We ran PBE on Cu$_{3}$MoO$_{6}$ (space group P1) (compare: mixture) and found that its DFT-PBE atomic volume is 11.50 Å^3/atom, its GGA-PBE formation energy E$_{form}$ is -1.007 eV atom⁻¹ and its largest local magnetic moment in PBE is 0.39 Bohr magnetons.

When RhPS (space group Pca2$_{1}$) is calculated with PBE, the mass per unit volume is 6.00 g cm⁻³, the decomposition energy (negative if stable) is -186 meV per atom and the E$_{coh}$ per atom is 4.84 eV atom⁻¹. Experimentally, RhPS (pyrite type) has a density of 6.14 g/cm³ (298 K, X-ray density).

When Li$_{5}$Ti$_{3}$O$_{8}$ (space group R$\bar{3}$m) is calculated with r²SCAN+U, the E$_{f}$ is -2.84 eV atom⁻¹.

When KTiS2 (space group R-3m) is calculated with r²SCAN+rVV10, the E$_{f}$ is -1.62 eV atom⁻¹.